{"compound": "intermediate of the gas-phase oxidative addition Pt(acac)2 + CH4 → PtH(acac)2(CH3)", "system": "singlet, with both the old and the new bonds; acac: acetylacetonate", "method": "r²SCAN-D4//ωB97X-D3(BJ)", "remark": "not checked against measurements", "ΔH(298 K) relative to separated reactants [kJ mol⁻¹]": 152.9}
{"compound": "the reactant complex of the gas-phase abstraction Nb((CH3)3CN)(N(CH3)2)3 + OH → Nb((CH3)3CN)(CH3NCH2)(N(CH3)2)2 + H2O", "system": "doublet", "method": "r²SCAN-D4//ωB97X-D3(BJ)", "remark": "not checked against measurements", "ΔH(298 K) relative to separated reactants [kJ mol⁻¹]": -223.2}
{"compound": "gas-phase adduct of ZrCl4 with PH3 preceding protonolysis to Zr(PH2)Cl3 and HCl", "system": "in the singlet electronic state", "method": "r²SCAN-D4//ωB97X-D3(BJ)", "remark": "not checked against measurements", "ΔH(298 K) relative to separated reactants [kJ mol⁻¹]": -37.6}
{"compound": "the reactant complex of the gas-phase protolysis WCl5 + CH3C(O)OH → W(CH3C(O)O)Cl4 + HCl", "system": "doublet", "method": "PW6B95-D3(BJ)//ωB97X-D3(BJ)", "remark": "not checked against measurements; strong spin-orbit coupling is left out", "ΔH(298 K) relative to separated reactants [kJ mol⁻¹]": -89.6}
{"compound": "intermediate of the gas-phase ligand exchange NbH3Cp2 + AlCl3 → NbH3CpCl + AlCpCl2", "system": "total spin 0, having both the existing and the new bonds", "method": "ωB97M-V//ωB97X-D3(BJ)", "remark": "not checked against measurements", "ΔH(298 K) relative to separated reactants [kJ mol⁻¹]": 30.7}
{"compound": "gas-phase adduct of NiCl2 with H2O2 preceding protonolysis to Ni(OOH)Cl and HCl", "system": "spin triplet", "method": "PBE0-D3(BJ)//ωB97X-D3(BJ)", "remark": "not checked against measurements", "ΔH(298 K) relative to separated reactants [kJ mol⁻¹]": -77.7}
{"compound": "product complex of the gas-phase protolysis MoO2(acac)2 + HI → MoO2(acac)I + Hacac", "system": "singlet; Hacac: acetylacetone (enol), acac: acetylacetonate", "method": "PW6B95-D3(BJ)//ωB97X-D3(BJ)", "remark": "not checked against measurements", "ΔH(298 K) relative to separated reactants [kJ mol⁻¹]": -48.0}
{"compound": "complex formed by MoI4 and SiH3N(CH3)2 in the gas phase before they exchange ligands to produce Mo(N(CH3)2)I3 and SiH3I", "system": "spin triplet", "method": "ωB97M-V//ωB97X-D3(BJ)", "remark": "not checked against measurements", "ΔH(298 K) relative to separated reactants [kJ mol⁻¹]": -59.9}
{"compound": "product complex of the gas-phase protolysis Rh(hfac)(CO)2 + CH3CH(CH3)OH → Rh(CH3CH(CH3)O)(CO)2 + Hhfac", "system": "singlet; Hhfac: hexafluoroacetylacetone (enol), hfac: hexafluoroacetylacetonate", "method": "PBE0-D3(BJ)//ωB97X-D3(BJ)", "remark": "not checked against measurements", "ΔH(298 K) relative to separated reactants [kJ mol⁻¹]": 100.1}
{"compound": "gas-phase RuCl4···SiH(CH3)3 adduct formed prior to ligand exchange to RuHCl3 and SiCl(CH3)3", "system": "in the singlet electronic state", "method": "r²SCAN-D4//ωB97X-D3(BJ)", "remark": "not checked against measurements; a ground state's spin is unsure", "ΔH(298 K) relative to separated reactants [kJ mol⁻¹]": -46.7}
{"compound": "the reactant complex of the gas-phase protolysis Hf(OH)2F2 + H2O → Hf(OH)3F + HF", "system": "singlet", "method": "r²SCAN-D4//ωB97X-D3(BJ)", "remark": "not checked against measurements", "ΔH(298 K) relative to separated reactants [kJ mol⁻¹]": -63.6}
{"compound": "product complex (PC) for the ligand exchange PtH2F4(g) + BH3(g) → PtH3F3(g) + BH2F(g)", "system": "in the singlet electronic state", "method": "ωB97M-V//ωB97X-D3(BJ)", "remark": "not checked against measurements; strong spin-orbit coupling is left out", "ΔH(298 K) relative to separated reactants [kJ mol⁻¹]": -251.5}